Calculated properties

Within TM, triclinic ZnCdHgO₃ in P1, no. 1 (remark: doubtful: it includes the strain energy of another functional's geometry) is found to have a formation energy referenced to the Cc phases of ZnCd₂O₃ and ZnHg₂O₃ of 1.912 meV atom⁻¹.